Computed values

Crystal; Space group; Case; Method; EA [eV]
Hf5S8Se2; C2/m; 2D sheet, 2 layers; DFT (LDA); 5.4